PBEsol ΔSCF on r2SCAN+rVV10 geometries gives a surface Cu atom (bonded to 9 Cu, and to S of the adsorbate; 0.1 Å above the adsorbate-free surface's top heavy atom; one of 2 alike) beside intact adsorbed Me2S2 on clean Cu(111) (adsorption density 1.14 nm⁻²) (remark: its lab check passed, but had no case like this; at best metastable, as a reacted form is lower) a Cu 2p3/2 binding energy (referenced to the Fermi level, calibrated to one measured line) of 932.86 eV and a XPS chemical shift of Cu 2p3/2 from the substrate component of 0.05 eV.